Simulation summary

1. monoclinic tantalum niobium carbide (Ta2Nb3C4) (space group C2/m), dilute limit of Fe doping: DFT (r2SCAN) heat of solution of Fe 1.68 eV, heat of solution of Fe at saturation 1.68 eV, change of volume by one atom of Fe -1.9 Å³
2. monoclinic zirconium titanium carbide (ZrTi5C3) (space group C2/m), dilute limit of Fe doping: DFT (r2SCAN) heat of solution of Fe 1.15 eV, heat of solution of Fe at saturation 1.61 eV, change of volume by one atom of Fe 9.7 Å³
3. hexagonal Co3N (tricobalt nitride) (space group P6_322), dilute limit of Fe doping: DFT (r2SCAN) heat of solution of Fe -0.20 eV, heat of solution of Fe at saturation 0.24 eV, change of volume by one atom of Fe 0.7 Å³
4. cubic hafnium aluminum nitride (Hf6Al2N) (space group Fm-3m), dilute limit of Fe doping: DFT (PBEsol) heat of solution of Fe 0.55 eV, heat of solution of Fe at saturation 1.20 eV, change of volume by one atom of Fe -3.4 Å³